Simulation summary

optPBE-vdW predicts that In6TiGa11Sb18 in P1 (remark: doubtful: the moment doesn't fit the electron count, so bands are partly filled on this k-mesh) has a max. atomic spin moment m_s of 0.652 μB.
PBEsol predicts that Re substituting for Hf in HfSiO4 in I41/amd (1 in 8) (remark: doubtful) has a max. atomic spin moment m_s of 0.562 μB.
r²SCAN gives zirconium substituting for calcium (Zr_{Ca}) (site 2 of 3) in breyite (CaSiO3) (1 in 6) (remark: doubtful: two programs disagree under PBEsol) a max. atomic spin moment m_s of 1.261 μB.
HISS predicts that Gd2Te3 in No. 62 has a max. atomic spin moment m_s of 7.083 μB.
PBEsol+U predicts that Tl2CrFeF6 in No. 139 has a max. atomic spin moment m_s of 3.746 μB.
HSE06 predicts that Li6LaCeBi4 in No. 12 has a max. atomic spin moment m_s of 1.013 μB.
PBEsol+SOC gives vanadium substituting for titanium (site 1 of 2) in La2Ti2SiO9 in No. 12 (1 in 4) a max. atomic spin moment m_s of 0.848 μB and a maximum on-site orbital magnetic moment (absolute value) of 0.044 μB.
PBEsol predicts that MnHfF6 in R-3 has a max. atomic spin moment m_s of 4.371 μB.